DFT results

crystal & space group & functional & result \\
\hline
Rb2NpF8 & I4/mmm & r²SCAN+U & magnetic moment on the neptunium atom 0.96 Bohr magnetons \\
Ca$_2$PuRuO$_6$ & P2$_1$/c & r²SCAN+U & distance to the convex hull 69 meV/atom; crystallographic density D$_x$ 6.69 g cm⁻³ \\
Tl2MoBr6 & I4/m & r²SCAN+U+rVV10 shifted to the HSE06 gap & calculated E$_{onset}$ − E$_g$ 0.59 eV; optical absorption edge at 10 μm⁻¹ (direct transitions only) 1.64 eV; direct absorption coefficient at 589 nm 7.4 per μm; ideal solar cell efficiency for a 0.5 μm thick absorber with direct absorption only 16.6 % \\
Li$_2$NiMn(PO$_4$)$_2$ & P2$_1$/m & r²SCAN+U & net magnetic moment μ 0.00 μB/atom \\